When an O atom (bonded to 1 Ga and 2 Zn; 2.83 Å from the defect) at an O vacancy holding one H (charge +1; as H on metal; the missing O was bonded to 2 Ga and 1 Zn; nearest metals Ga at 1.8 Å, Ga at 1.9 Å, Zn at 2.6 Å, Zn at 2.9 Å and Ga at 3.3 Å) in a-GaZnO (Ga:Zn = 1:1) is calculated with DFT-r2SCAN (remark: such values missed their lab check; a learned potential made the glass; the sign means little, as η is near 1), the quadrupole coupling C_Q of ¹⁷O is 3.91 MHz and the field-gradient asymmetry η is 0.95.
We ran DFT-r2SCAN on a Zn atom (bonded to 4 O; 1.94 Å from the defect) at an O vacancy (charge +2; the missing O was bonded to 2 In and 1 Zn; nearest metals Zn at 1.9 Å, In at 2.2 Å, In at 2.3 Å, In at 3.2 Å and In at 3.5 Å) in amorphous oxide with a metal composition of In:Ga:Zn = 10:1:1 (remark: not checked against measurements; a learned potential made the glass; without the cell's charged background, about 0.2 eV higher per unit of positive charge; with the core hole its sign may differ) and found that its initial-state Zn 1s binding-energy shift (relative to its element's mean in the defect-free film) is 0.24 eV and its initial-state Zn 1s binding-energy shift (relative to the same atom without the defect) is 0.41 eV.
We ran DFT-r2SCAN on a Ge dangling bond (backed by two Ge and one Si) with N in place of the Ge near the interface of SiO2 on relaxed Si0.25Ge0.75(001) (in the Si0.25Ge0.75, 0.5 Å away from interface 2) (remark: one site in one model; one charge is only metastable; the same calculation in HSE06 missed its lab check) and found that its transition level above valence band of Si0.25Ge0.75 (0/-1) is 0.52 eV and its transition level above valence band of Si0.25Ge0.75 (-1/-2) is 0.59 eV.
We ran ωB97M-V/SMD//B3LYP-D4 with 12 explicit outer waters on [Cu(C5H8NO2)(H2O)3]+ in aqueous media (square pyramidal, doublet, ligand bound by 1 amine N and 1 carboxyl O; ligand, in any protonation state: L-prolinate) and found that its total intrinsic atomic orbital charge on the outer waters is 0.28 e.
When rhodium interstitial in amorphous TiO2 (midgap Fermi level) is calculated with DD-PBE0 on r²SCAN geometries (remark: not checked against measurements; a learned potential made the glass), the most stable charge state is 3 e.
When the recoil ejection of F from the surface of reconstructed clean monoclinic HfO2(001) after O → 2 F replacement at a density of 5.7 per nm² (1.06 nm² slab at 0 K, outermost F launched along the outward normal, 1 bond to substrate Hf) is calculated with r²SCAN+rVV10 on r²SCAN geometries (remark: not checked against measurements), the frozen-atom removal energy (to take neutral F far away with every atom frozen) is 7.35 eV.
We ran BEEF-vdW on rescaled rev-vdW-DF2 geometries on outward diffusion of C at the Ni/Si-terminated NiSi(010) surface (axes b < a < c, 1.7 C atoms/nm², from its most stable site 2.15 to 4.3 Å deep to that up to 2.15 Å deep) (remark: not checked against measurements; metastable, as a structure with a displaced host atom lies lower; the saddle leads to a state with a displaced host atom; not the effective barrier, as the route passes a lower minimum that would trap the atom) and found that its energy of the saddle point relative to the starting site (without zero-point energy) is 0.33 eV.
We ran r²SCAN+rVV10 on the reaction YI2* + F* → Y vacancy + YFI2(g) at a top Y atom (originally bonded to 3 O and 3 F) on fluorinated bixbyite Y2O3(111), with 3.1 F per nm² (1.94 nm² cell) (remark: not checked against measurements; a state may be metastable) and found that its desorption energy of the etch product is 8.50 eV.
We ran HSE06 on r²SCAN geometries on a Zn atom (bonded to 4 O at 1.90 to 2.02 Å) in amorphous oxide with a metal composition of In:Ga:Zn = 1:2:1 (pristine structure from quench run 5) (remark: such values missed their lab check; a learned potential made the glass) and found that its quadrupole coupling C_Q of ⁶⁷Zn is 17.3 MHz.
We ran LAK on r²SCAN geometries on a Ga atom (neighbours O at 1.78, 1.80 and 1.81 Å; nearest metal Zn at 2.87 Å; 1.88 Å from the defect) at an O vacancy (charge +2; the missing O was bonded to 2 Ga and 1 Zn; nearest metals Ga at 1.9 Å, Zn at 2.2 Å, Zn at 3.3 Å, Zn at 3.5 Å and Zn at 3.5 Å) in a-GaZnO (Ga:Zn = 1:5) (remark: such values missed their lab check; a learned potential made the glass; includes a lasting rearrangement of the glass) and found that its quadrupole coupling C_Q of ⁷¹Ga is 60.9 MHz and its field-gradient asymmetry η is 0.13.
When the ligand redistribution RuOF4(g) + SiH2Cl2(g) → RuH(O)F3(g) + SiHCl2F(g) is calculated with ωB97X-D3(BJ) (remark: a species has a lower, rearranged form), the Ru-H distance (new bond in the first product) is 1.56 Å, the Ru-H Mayer bond order (new bond in the first product) is 0.89 and the Hirshfeld charge on the Ru in the first product is 0.88 e.
We ran ωB97M-V/SMD//B3LYP-D4 on the aqueous cleavage of the W-N bond of WO2(OH)-NHWO2OH (a cluster model of the oxidised surface of a nitride of W) by OH⁻ (3 further explicit waters, etchant at 1 mol/L, hydrolysis) (remark: this method missed its lab check; the metal has fewer neighbors than in many solids, so may react far more easily than its film; the metal may hold too few waters; ωB97M-V's barriers on metals are below measured ones; forms with a further bridge, which can be much lower, were left out) and found that its Gibbs energy barrier at 25 °C (largest rise from the reactants or any minimum reached first) is 14.6 kJ/mol and its log10 of the Eyring rate per bond in s⁻¹ (25 °C, 1 mol/L of etchant) is 10.2.